First-principles data

monoclinic NbBiBa<sub>2</sub>O<sub>6</sub> (C2/m) | DFT-LDA | E<sub>form</sub>: -2.82 eV per atom
tetragonal AlAuGeSe<sub>4</sub> (I-4) | HSE06 hybrid DFT | E<sub>form</sub>: -0.49 eV per atom